Computed values

crystal & space group & system & functional & remark & result \\
\hline
ZrTi$_{2}$NiSi$_{4}$ & Pm & - & LDA & - & DOS near E$_{F}$ (about ±0.4 eV) 0.604 states/eV per atom \\
Co$_{2}$Ni$_{3}$Cu$_{2}$Al$_{7}$ & Amm2 & - & LDA & - & DOS near E$_{F}$ (about ±0.4 eV) 0.390 states/eV per atom \\
Mg14CrGa & P-6m2 & - & r2SCAN & - & DOS near E$_{F}$ (about ±0.4 eV) 0.343 states/eV per atom; spin polarization near the Fermi level -6.11 %; largest atomic spin magnetic moment 4.230 μB \\
ScSe & P6$_{3}$/mmc & - & vdW-DF-cx & - & DOS near E$_{F}$ (about ±0.4 eV) 0.695 states/eV per atom \\
Ta$_{4}$AlGe & I422 & - & HSE06 & - & DOS near E$_{F}$ (about ±0.4 eV) 0.455 states/eV per atom \\
IrNi$_{3}$Ge$_{2}$ & Pmc2$_{1}$ & Si incorporated on the Ge sublattice (Si$_{Ge}$) (next to 4 Ir and 5 Ni), 1 in 8 & PBEsol & - & DOS near E$_{F}$ (about ±0.4 eV) 0.414 states/eV per atom \\
NiSn$_{4}$ & P4/nbm & - & r2SCAN & doubtful: it relaxed to a cell whose proportions differ from the given one's by over 8% & DOS near E$_{F}$ (about ±0.4 eV) 0.395 states/eV per atom \\
CuHf$_{2}$Bi$_{3}$ & P$\bar{4}$m2 & neutral Hf self-interstitial (Hf$_{i}$), 24-atom cell & PBEsol & - & DOS near E$_{F}$ (about ±0.4 eV) 0.594 states/eV per atom \\